First-principles data

W2SeSO8 (Cm) / HISS / calculated energy band gap 1.4 eV
V5Pb (Cmmm) / BEEF-vdW / density of states within about 0.2 eV of the Fermi energy 0.978 states/eV per atom